Simulation summary

solid Zn(C12H28NP2Te2)2 (C12H28NP2Te2 has SMILES CC(C)P(=[Te])(N=P([Te-])(C(C)C)C(C)C)C(C)C), P21/c molecular crystal with 4 formula units in the primitive unit cell by rev-vdW-DF2 -> density 1.921 g/cm³, lattice constant along the unique axis 15.698 Å
Cu [Fm-3m], randomly placed S atoms on Cu sites, 5.8 per 100 lattice sites by DFT-PBEsol -> density 8.91 g/cm³, volume change from the perfect crystal with as many sites (uncertain by 0.5 points or more) 2.1 %
solid Ti(iPr-amd)2Cl2, molecular crystal, space group P21/c, 8 formula units per primitive cell, hypothetical packing copied from the Zr analogue by rev-vdW-DF2 (remark: the crystal wasn't fully relaxed) -> density 1.298 g/cm³, lattice constant along the unique axis 30.318 Å
tungsten [Im3̄m, no. 229], randomly distributed Ti_W substitutional defects, N_defects/N_sites = 3.0/100 by DFT-PBEsol -> density 19.3 g/cm³, volume change from the perfect crystal with as many sites (uncertain by 0.5 points or more) -0.2 %
solid Mo(C12H10N3)2(NtBu)2 (C12H10N3 has SMILES c1ccc(N=N[N-]c2ccccc2)cc1), P21/c molecular crystal with 4 formula units in the primitive unit cell by rev-vdW-DF2 -> density 1.338 g/cm³, lattice constant along the unique axis 10.474 Å
amorphous Ti72Al18C10, melt-quenched by DFT-PBEsol (remark: a learned potential made the glass) -> density 4.34 g/cm³
Hf₀.₅Zr₀.₅O₂, tetragonal, S.G. P42/nmc, cation sites 6.25% Mg and 6.25% W, unstressed, disorder represented by a single Hf₁₄Zr₁₄Mg₂W₂O₆₄ quasirandom cell by r2SCAN+rVV10 (remark: the tetragonal cell is distorted, and is tetragonal only on average) -> density 8.072 g/cm³, effective polar phonon frequency 215 cm-1
solid Mn(C7H11)(PMe3)(CO)2 (C7H11 has SMILES C=C(C)[CH-]C(=C)C), molecular crystal, orthorhombic, sp. gr. Pnma, 4 f.u. per unit cell by rev-vdW-DF2 -> density 1.467 g/cm³, shortest lattice constant 8.741 Å, middle lattice constant 11.322 Å, longest lattice constant 12.909 Å, lowest optical phonon wavenumber at Γ 40 cm-1
polar orthorhombic (Pca21) HfO₂ with Ca on 3.12% of the cation sites and Mo on 3.12% of the cation sites, unstressed, disorder represented by a single Hf₃₀CaMoO₆₄ quasirandom cell by r2SCAN+rVV10 -> density 10.178 g/cm³, effective polar phonon frequency 303 cm-1
solid In(C9H15O2)3 (C9H15O2 has SMILES CCCCC(C(C)=O)=C(C)[O-]), hypothetical molecular crystal, P1̄, primitive cell containing 2 f.u., structure prototype: the Co analog by rev-vdW-DF2 -> density 1.385 g/cm³
solid C8H18S2Te (SMILES CC(C)(C)S[Te]SC(C)(C)C), C2/c molecular crystal with 2 formula units in the primitive unit cell by rev-vdW-DF2 -> density 1.729 g/cm³, lattice constant along the unique axis 10.093 Å, lowest optical phonon wavenumber at Γ 37 cm-1
solid Ti(C15H27N2)(C7H7) (C15H27N2 has SMILES CC(C)(C)c1nc(C(C)(C)C)c(C(C)(C)C)[n-]1, C7H7 has SMILES C1=CC=C[CH-]C=C1), hypothetical molecular crystal, P21/c, primitive cell containing 4 f.u., structure prototype: the Zr analog by rev-vdW-DF2 -> density 1.234 g/cm³, lattice constant along the unique axis 25.082 Å
HfO₂, tetragonal, S.G. P42/nmc, cation sites 3.12% Y and 3.12% P, unstressed, disorder represented by a single Hf₃₀YPO₆₄ quasirandom cell by r2SCAN+rVV10 (remark: the tetragonal cell is distorted, and is tetragonal only on average) -> density 10.171 g/cm³
solid La(hmds)(C5Me5)2, P3̄ molecular crystal with 6 formula units in the primitive unit cell by rev-vdW-DF2 -> density 1.352 g/cm³, lattice constant a 17.694 Å, lattice constant c 15.485 Å
HfO₂, tetragonal, S.G. P42/nmc, cation sites 6.25% Al and 3.12% Mo, unstressed, disorder represented by a single Hf₂₉Al₂MoO₆₄ quasirandom cell by r2SCAN+rVV10 (remark: the tetragonal cell is distorted, and is tetragonal only on average) -> density 9.922 g/cm³, effective polar phonon frequency 241 cm-1
titanium aluminide [P4/mmm, no. 123], randomly located nitrogen interstitial defects (N_i), N_defects/N_sites = 5.9/100 by DFT-PBEsol -> density 3.97 g/cm³, volume change from the perfect crystal with as many sites (uncertain by 0.5 points or more) 1.3 %
solid Tb(C5Me5)2(allyl), molecular crystal, space group I-4, 4 formula units per primitive cell by rev-vdW-DF2 -> density 1.476 g/cm³, lattice constant a 22.502 Å, lattice constant c 8.361 Å
solid Co(phen)(acac)2, molecular crystal, space group Pbcn, 4 formula units per primitive cell by rev-vdW-DF2 -> density 1.487 g/cm³, shortest lattice constant 10.204 Å, middle lattice constant 12.377 Å, longest lattice constant 15.464 Å
CuAl2 [I4/mcm], randomly placed W atoms on Al sites, 2.9 per 100 lattice sites, or 4% of the Al sites by DFT-PBEsol -> density 5.05 g/cm³, volume change from the perfect crystal with as many sites (uncertain by 0.5 points or more) -0.9 %
tetragonal (P42/nmc) HfO2 with Sr on 3.12% of the cation sites and W on 3.12% of the cation sites, stress-free, one quasi-random Hf30SrWO64 cell by r2SCAN+rVV10 (remark: the tetragonal cell is distorted, and is tetragonal only on average) -> density 10.323 g/cm³, effective polar phonon frequency 204 cm-1
nickel monosilicide [Pnma, no. 62], randomly distributed F_Si substitutional defects, 6.2 defects per 100 lattice sites, i.e. 12% of the Si sublattice by DFT-PBEsol (remark: many defects may have changed form on relaxing; a cell changed shape, which a film might not allow) -> density 6.02 g/cm³, volume change from the perfect crystal with as many sites (uncertain by 0.5 points or more) -0.2 %
ruthenium aluminide [Pm3̄m, no. 221], randomly distributed Ru_Al substitutional defects, 11.8 per 100 lattice sites, i.e. 24% of the Al sublattice, ferromagnetic initialization by DFT-PBEsol -> density 9.07 g/cm³, volume change from the perfect crystal with as many sites (uncertain by 0.5 points or more) 1.0 %
solid Hf(C5Me5)2H2, molecular crystal, space group P21212, Z = 8 per primitive cell, hypothetical packing taken from the Zr analogue by rev-vdW-DF2 -> density 1.626 g/cm³, shortest lattice constant 15.238 Å, middle lattice constant 15.524 Å, longest lattice constant 15.571 Å
dicobalt silicide [Pnma, no. 62], chemical (antisite) disorder, chemical long-range order 0.51 (1 ordered, 0 random), spin-polarized from a ferromagnetic start by DFT-PBEsol (remark: a cell changed shape, which a film might not allow) -> density 7.74 g/cm³, volume change from the perfect crystal with as many sites (uncertain by 0.5 points or more) 2.1 %